Computed values

Task: estimate the RPBE result for in-plane Mo diffusion along the coincidence interface between Rh(111) and Si-terminated 3C-SiC(111) (4:3 coincidence cell, rotation angle 30°, SiC strained by 0.7% and 0.7%) (remark: the same calculation in r2SCAN missed its lab check; an idealized interface).
Answer: Em(Mo_Rh–V_Rh) along [-101] 2.04 eV and Em(Mo_Rh–V_Rh) along [1-21] 2.04 eV